{"compound": "SiHCl₃ + HN(CH₃)₂ → SiCl₃N(CH₃)₂ + H₂ (gas-phase protonolysis)", "method": "ωB97X-D3(BJ)", "Si-N distance (new bond in the first product) [Å]": 1.68, "Si-N Mayer bond order (new bond in the first product)": 1.27, "Hirshfeld charge on the Si in the first product [e]": 0.38, "H-H distance (new bond in the second product) [Å]": 0.76, "H-H Mayer bond order (new bond in the second product)": 1.00}
{"compound": "amorphous InGaZnO4 (cooled at 270 K/ps)", "system": "Zn atom (neighbours O at 1.96, 2.00 and 2.06 Å; H at 1.59 Å; nearest metal In at 3.05 Å; 1.59 Å from the defect) at an O vacancy holding two H (charge 0; as two H on metals; the missing O was bonded to 2 In and 2 Zn; nearest metals Zn at 1.8 Å, Zn at 2.0 Å, In at 2.2 Å, Ga at 3.4 Å and Ga at 3.5 Å)", "method": "LAK on r2SCAN geometries", "remark": "such values missed their lab check; a learned potential made the glass; includes a lasting rearrangement of the glass", "quadrupole coupling C_Q of ⁶⁷Zn [MHz]": -23.5, "field-gradient asymmetry η": 0.82}
{"compound": "Cu2O(100) with 5.6 bridging OH per nm² (a model of copper's native oxide)", "system": "HfCl4 adsorbed on a full inhibitor layer of butylphosphonic acid (bound by BuPO3H2 + OH* → PC4H10O3* + H2O; 5.6 per nm²), 1.43 nm² cell", "method": "r2SCAN+rVV10", "shortest distance from the molecule's Hf to an inhibitor's H [Å]": 2.82, "height of the precursor's Hf above the undisturbed layer's top heavy atom [Å]": 3.4, "net Bader charge of the adsorbed molecule [e]": 0.00}
{"compound": "solid Rh(cod)(C5H6B) (C5H6B has SMILES B1C=CC=C[CH-]1)", "system": "molecular solid, space group P21/c, 4 f.u. per primitive cell, ordered approximation to the disordered crystal", "method": "rev-vdW-DF2", "remark": "this method missed its lab check on differences between like compounds; the crystal's bond lengths may be wrong, to judge by measurements; this functional's sublimation energies depend on the pseudopotentials", "static sublimation energy (no vibrations) [kJ/mol]": 103.1, "sublimation enthalpy at 298 K (estimated as the static energy minus 2RT) [kJ/mol]": 98.1, "energy to separate the crystal into unrelaxed molecules [kJ/mol]": 105.5, "energy change of a free molecule on relaxing from its shape in the crystal [kJ/mol]": -2.4}